Computed values

pseudomorphic rhenium on tungsten (100) (3 monolayers) was studied in r²SCAN+rVV10 (remark: the slab's magnetism may be an artefact), where its workfunction equals 4.24 eV, its minimum first-layer–substrate W distance equals 2.69 Å, its net atomic charge from Bader analysis, per first-layer atom equals -0.35 e, its size of the outermost atomic layer's Hirshfeld spin moment, per atom equals 0.00 μ_B and its d-band centre of the outermost atomic layer, referenced to the Fermi energy equals -1.14 eV.
Within r²SCAN+rVV10, wurtzite Al0.75Sc0.25N with Mg on 12.5% of the cation sites and compensating vacancies on 4.17% of the N sites (stress-free, one quasi-random Al30Sc12Mg6N46 cell) is found to have an average Born effective charge of Al perpendicular to the c axis of 2.55 e, an average cc component of the Born effective charge tensor of Al of 2.63 e, an average Born effective charge of Mg perpendicular to the c axis of 1.84 e, an average cc component of the Born effective charge tensor of Mg of 1.87 e, an average Born effective charge of Sc perpendicular to the c axis of 3.01 e and an average cc component of the Born effective charge tensor of Sc of 3.39 e.
Within r²SCAN on r²SCAN+rVV10 geometries, an F atom (bonded to Xe, and to In of the surface) of intact adsorbed XeF2 on bare, unpassivated amorphous InGaZnO4 (areal coverage of 0.86 per square nanometer) (remark: one small patch, and a learned potential made the glass; at best metastable, as a reacted form is lower; less sure, as electrons probably drifted into a level that the hole pulls down) is found to have a final-state Bader charge of F, including the core-hole charge of 0.00 e and a number of electrons gained by the adsorbate on core-hole formation from Bader analysis, which overestimates the charge transfer of 0.52.
An O atom (bonded to 1 In and 3 Zn; 3.65 Å from the defect) at an O vacancy (charge 0; the missing O was bonded to 4 Zn; nearest metals Zn at 1.7 Å, Zn at 1.9 Å, Zn at 2.1 Å, Zn at 2.8 Å and Zn at 2.9 Å) in amorphous In-Zn oxide (In:Zn = 1:5) was studied in HSE06 on r²SCAN geometries (remark: such values missed their lab check; a learned potential made the glass; it may ionize in a larger cell), where its ¹⁷O C_Q equals 4.29 MHz.
Within CCSD(T)//ωB97X-D3(BJ), the gas-phase dissociation Al(iBu)Cl2 → Al(iBu)Cl + Cl (remark: not checked against measurements) is found to have a bond dissociation energy D_0 of 5.10 eV.
Within rev-vdW-DF2, Bi4 supported on H-capped Si(111), with a single H atom per top-layer Si atom (lowest-energy geometry found, no chemical reaction with the support) (remark: the same calculation in r2SCAN+rVV10 missed its lab check; rests on an intact structure that is metastable against reacting with the surface) is found to have a binding energy per atom relative to isolated adatoms (positive = bound) of 2.14 eV and an energy cost of splitting off one atom as an isolated adatom of 3.54 eV.
pseudomorphic Cu on Au(110) was studied in RPBE (remark: the same calculation in r2SCAN+rVV10 missed its lab check on wetting; two layers have merged into one denser, buckled layer; includes a change of the substrate itself; a form with a torn or sheared substrate is lower), where its layer-resolved formation energy per atom, ML 2, relative to unstrained bulk metal equals 0.42 eV.
Within r2SCAN, an Ag-for-Ni substitution in NiAl [Pm-3m] is found to have a defect relaxation volume (216-site supercell) of 8.6 Å3, a minimum interatomic distance between the defect atom and Al of 2.58 Å and a Bader charge of the Ag defect atom of -1.67 e.
the gas-phase dissociation HNsBu2 → CH3CHNHCH(CH3)CH2CH3 + C2H5 (parent molecule: di-sec-butylamine) was studied in ωB97M-V//ωB97X-D3(BJ) (remark: not checked against measurements), where its bond dissociation energy D_0 equals 3.33 eV.
Within LAK on r²SCAN geometries, an O atom (bonded to 4 Zn; 3.52 Å from the defect) at an O vacancy (charge 0; the missing O was bonded to 4 Zn; nearest metals Zn at 1.6 Å, Zn at 1.7 Å, Zn at 1.7 Å, Zn at 1.9 Å and Zn at 3.7 Å) in amorphous gallium zinc oxide with an atomic Ga:Zn ratio of 1:5 (remark: such values missed their lab check; a learned potential made the glass) is found to have a ¹⁷O C_Q of -3.05 MHz.
the 180° domain wall parallel to (10-10) in SiC (wurtzite, P6_3mc) (IDB*, zigzag orientation, biaxial strain ε = -4% in the plane normal to [0001]) was studied in HSE06 on r²SCAN+rVV10 geometries (remark: not checked against measurements; the path didn't fully converge), where its Peierls barrier of the domain wall per unit area equals 1273.2 mJ/m².
Within ωB97M-V//ωB97X-D3(BJ), the gas-phase dissociative electron attachment e⁻ + TaCl5(NHMe2) → TaCl5⁻ + HNMe2 (remark: not checked against measurements) is found to have a minimum energy thermochemically required for the reaction at 0 K of -1.37 eV.
CH3O adsorbed on Si-terminated HfSi(210) (axes b < c < a) was studied in rev-vdW-DF2, where its shortest O–Hf bond length between adsorbate and surface equals 1.90 Å, its C-H bond length of the adsorbed species equals 1.10 Å and its C-O bond length of the adsorbed species equals 1.40 Å.
Within ωB97M-V//ωB97X-D3(BJ), dissociative electron ionisation of an isolated ZnFBr molecule into ZnF⁺, atomic bromine and 2 outgoing electrons (remark: not checked against measurements) is found to have a minimum energy thermochemically required for the reaction at 0 K of 13.17 eV.
the reaction Ir(CH3C(O)CHC(CH2)O)(CO)2* → Ir(CO)2* + CH3C(O)CHC(CH2)O* on Si-terminated IrSi(011) (axes b < a < c) was studied in harmonic transition-state theory on RPBE//rev-vdW-DF2 (remark: a bond is so stretched that an adsorbate may be little more than its pieces), where its log10(k1/s⁻¹), forward step, T = 200 °C equals 7.7, its log10(k1/s⁻¹), forward step, T = 300 °C equals 8.5 and its log10(k1/s⁻¹), forward step, T = 400 °C equals 9.1.
Within r²SCAN+rVV10, Mo(110) single-crystal surface is found to have a work function Φ of 4.75 eV.
The complex formed by a Mg-for-Si substitution and a Mg-for-Si substitution in beta-Si3N4 [P6_3/m] (charge -2, C1 symmetry, atom: the defect's Mg, with 4 N as neighbours) was studied in r2SCAN (remark: the defect has a further local mode, which wasn't calculated; further local modes may be missing), where its largest wavenumber from the one-atom partial Hessian (rest of the lattice frozen) equals 528 cm-1, its ν̃_E (intermediate-stiffness axis, all other atoms fixed) equals 455 cm-1 and its lowest principal Einstein frequency of the atom with the rest of the lattice held fixed equals 359 cm-1.
Within LDA, perovskite CaTiO3 with 7 Ti replaced by Sn in a supercell of 8 formula units (single stress-free SQS, space group P-1, pseudocubic axes a ≤ b ≤ c, single-domain response at 0 K and constant strain) (remark: the same calculation in r2SCAN+rVV10 missed its lab check; r2SCAN+rVV10 overestimates undoped CaTiO3's permittivity) is found to have a mean zero-frequency dielectric permittivity ε(0) of 20.7, a static k-value in the a direction of 26.5, a b-axis static k value of 17.8 and a static relative permittivity along the c axis of 17.8.
Within LAK, V_O in a TaN(001)/m-HfO2(001)/TaN(001) stack (in monoclinic HfO2, 4.4 Å from the outermost electrode layer at interface 1, site with 3 Hf nearest neighbours, areal density 7.5×10¹³ cm⁻²) (remark: one site in one model; not checked against measurements) is found to have an E_f(EF,electrode) relative to molecular O2 of 6.67 eV, an energy to transfer this site's O into an inner interstitial site of the electrode (negative if energetically favourable) of 4.54 eV, an O scavenging energy with this site's O substituting at an already empty N site in the electrode (negative = energy gain) of 4.48 eV and a segregation energy of this site's O to the nearer interface (negative = segregation favored) of 0.44 eV.
Within scalar-relativistic PBE0, the Hf–W pair (neutral atoms, isolated) (for the lowest-energy unrestricted determinant found) (remark: unlike r2SCAN's) is found to have a N↑ − N↓ at 0.45 Å separation of 4.
the gas-phase reaction e + ZnH(SH) → Zn(SH) + H⁺ + 2e was studied in r²SCAN-D4//ωB97X-D3(BJ) (remark: not checked against measurements), where its minimum energy thermochemically required for the reaction at 0 K equals 16.88 eV.
Within HSE06-D3(BJ)//r²SCAN+rVV10 with a ωB97M-V cluster correction, the reaction B2H6(g) → BH3* + BH3(g) (dissociative adsorption) at the two atoms of one dimer (bare Ge and bare Ge) on otherwise H-covered Si(001)-2×1, with its top two layers of Ge (surface cell area 2.36 nm²) (remark: r2SCAN+rVV10 missed its lab check on barriers; a lower path may exist; the products lie above the transition state; the saddle covers only part of the step) is found to have an Ea from the adsorbed state of 0.73 eV, a ΔE‡ measured from the infinitely separated reactants of 0.33 eV and a max(Ej − Ei) over all states i and later states j of the reaction path, including the desorbed state of 0.99 eV.
Within r²SCAN on r²SCAN+rVV10 geometries, an O atom (in C9H10O3Ru; bonded to C and Ru) of reacted tricarbonyl(2,3-dimethylbutadiene)ruthenium (split into C8H10O2Ru (on Ru) and CO (on Ru)) on clean Ru(0001) (areal coverage of 0.99 per square nanometer) (remark: other products may be lower) is found to have a Bader atomic charge q(O) in the electronic ground state of -1.13 e, a final-state Bader charge of O, including the core-hole charge of -0.76 e and a number of electrons gained by the adsorbate on core-hole formation from Bader analysis, which overestimates the charge transfer of 0.97.
Within RPBE on rescaled rev-vdW-DF2 geometries, a single Ge-for-Al substitution in the surface plane of RhAl(110) with mixed Al/Rh termination (remark: the same calculation in rev-vdW-DF2 missed its lab check on pure metals) is found to have a formation energy of substitutional Ge on the Al site (referenced to the elemental solids) of 0.37 eV and a segregation energy E_seg with respect to the same type of site at a depth of 4.3 Å (negative if this site is favoured) of -1.20 eV.